Computed values

With r²SCAN+U fit to orders, Monte Carlo, we obtain for VClF₂ (space group #9) (transition: Curie) a TC from Jij fitted to energies of spin configurations of 51 K.
With r²SCAN fit to orders, Monte Carlo, we obtain for RbCr₅Te₄Se₄ (space group #12) a TC from Jij fitted to energies of spin configurations of 213 K.